{"compound": "A-lanthanum(III) oxide", "system": "gold-on-lanthanum substitution (Au_La)", "method": "DFT-r2SCAN", "distance from the Au atom to its nearest neighbour, O (charge +4) [Å]": 2.06, "displacement of the Au atom from the lattice site (charge +4) [Å]": 0.22, "distance from the Au atom to its nearest neighbour, O (charge +3) [Å]": 1.99, "displacement of the Au atom from the lattice site (charge +3) [Å]": 1.08, "distance from the Au atom to its nearest neighbour, O (charge +2) [Å]": 1.99, "displacement of the Au atom from the lattice site (charge +2) [Å]": 1.07}
{"compound": "α-cristobalite SiO2(101) surface with 4.9 single silanol groups per nm²", "system": "C atom (in a molecule with no bond to the surface; bonded to 3 H and C) of intact adsorbed RuCpEt(CO)2, surface coverage 0.61 nm⁻²", "method": "HSE06 ΔSCF on r2SCAN+rVV10 geometries", "remark": "its lab check passed, but had no case like this", "core-level C 1s binding energy (from the vacuum level of the adsorbate-free surface, calibrated to one measured line) [eV]": 290.31}
{"compound": "baddeleyite-type hafnium dioxide", "system": "complex formed by a carbon-on-oxygen substitution and an yttrium-on-hafnium substitution (C_O–Y_Hf), charge +3, on the O site with 3 Hf at 2.04 to 2.14 Å, atom: O with 1 C at 1.29 Å, 1 Hf at 2.16 Å and 1 Y at 2.35 Å, 1.3 Å from the defect", "method": "r2SCAN ΔSCF", "remark": "such values missed their lab check", "core-level O 1s binding-energy shift (relative to the same site in the perfect crystal) [eV]": 3.52, "core-level O 1s binding-energy shift (relative to the mean over O's sites in the perfect crystal) [eV]": 3.27, "initial-state part of the O 1s shift (relative to the same site in the perfect crystal) [eV]": 3.18, "final-state (screening) part of the O 1s shift (relative to the same site in the perfect crystal) [eV]": 0.34}
{"compound": "β-Si3N4(0001) with 6.0 NH2 and 6.0 NH per nm²", "system": "etch step (*N)2(*NH)SiCl + HCl(g) + H2O(g) → (*N)(*NH)SiCl2 + *NH + H2O(g) (HCl breaking the Si-N back bond (to *N), with H2O as the proton's relay), 1.50 nm² cell", "method": "RPBE//r2SCAN+rVV10", "remark": "not checked against measurements", "reaction energy (from the separated reactants to the separated products) [eV]": 2.57, "reaction energy (from the separated reactants to the separated products, at the best site found) [eV]": 1.14, "reaction energy (from the separated reactants to the adsorbed products, before desorption) [eV]": 2.37}
{"compound": "cubic gallium(III) phosphide", "system": "tin-on-phosphorus substitution (Sn_P), total magnetic moment 2 μB for q = +1 and 1 μB for q = 0", "method": "DD-r2SCAN", "remark": "the spin is unsure; such values missed their lab check", "emission width at 0 K (electron capture at charge +1) [eV]": 0.18}
{"compound": "reaction of Si(OH)2F-NHSiH3 (Si3N4 cluster model) with two HF in water to break the Si–N bond", "system": "associative mechanism, not the lowest pathway located, 3 additional explicit waters, preformed etchant complex at 1 mol/L", "method": "LC-ωPBE-D3(BJ)/SMD//B3LYP-D4", "remark": "this method missed its lab check; ωB97M-V's Si-N barriers are far below those from measured etch rates", "Gibbs energy barrier at 25 °C (largest rise from the reactants or any minimum reached first) [kJ/mol]": 48.0}
{"compound": "C/RuAl(110) (single adatom, bare surface)", "method": "rev-vdW-DF2", "distance to the nearest Ru atom (at its lowest site) [Å]": 1.85, "height above the clean surface's outermost atom (at its lowest site) [Å]": 1.13, "Bader charge (at its lowest site) [e]": -0.83, "magnitude of its Hirshfeld spin moment (at its lowest site) [μB]": 0.00}
{"compound": "bare Au(111)", "system": "reaction WCl5 → WCl4* + Cl* (dissociative adsorption), 1.16 nm² cell", "method": "transition-state theory on rev-vdW-DF2//r2SCAN+rVV10", "remark": "r2SCAN+rVV10 missed its lab check on barriers", "log10 of the rate constant of crossing the barrier in s⁻¹ (from the adsorbed state, 300 °C)": 7.1, "log10 of the rate constant of crossing the barrier in s⁻¹ (from the adsorbed state, 400 °C)": 7.8}
{"compound": "wurtzite gallium(III) nitride", "space_group": "P63mc", "system": "complex formed by a zinc-on-gallium substitution and a vacancy on the nitrogen sublattice (Zn_Ga–V_N), charge 0, atom: N with 3 Ga at 1.91 to 1.94 Å and 1 Zn at 1.97 Å, 2.0 Å from the defect", "method": "DFT-r2SCAN", "remark": "the vacancy's electrons may be shared out unevenly", "Bader charge of N (ground state) [e]": -1.59, "change in the Bader charge of N (from the perfect crystal) [e]": 0.02}
{"compound": "F loss from MoF6* to give MoF5* and F* on the Si-terminated (110) facet of Mo3Si already carrying 8.9 Si adatoms per nm²", "system": "in-plane cell area 1.35 nm²", "method": "harmonic transition-state theory on rev-vdW-DF2", "remark": "this method missed its lab check on clean surfaces' barriers; may be too fast, as any rise to the separated fragments isn't counted; further bonds break past the saddle", "log10 of the forward rate constant in s⁻¹ (200 °C)": 9.3, "log10 of the forward rate constant in s⁻¹ (300 °C)": 9.8, "log10 of the forward rate constant in s⁻¹ (400 °C)": 10.1, "log10 of the reaction probability per collision from the gas (300 °C)": 0.0}
{"compound": "H_i defect in amorphous Ga-Zn oxide, cation ratio Ga:Zn = 5:1", "system": "174-atom model no. 5", "method": "HSE06 (relaxed in HSE06) + transition-state theory with r2SCAN prefactors", "remark": "a learned potential made the glass; the activation energy is too high, to judge by measurements", "log10 of the diffusivity's Arrhenius prefactor in cm²/s (charge +1, 100 to 400 °C)": -1.8}
{"compound": "atomic Cl adsorbed on Al/Ir-terminated IrAl(110) precovered with 6.8 Al(CH3) per nm²", "system": "in-plane cell area 1.02 nm²", "method": "rev-vdW-DF2", "remark": "the layer rearranges into a higher form than its reference, and a lower one may exist; an adsorbed state may be short-lived", "shortest bond from adsorbate Cl to surface Al [Å]": 2.52, "shortest bond from adsorbate Cl to surface Ir [Å]": 2.54}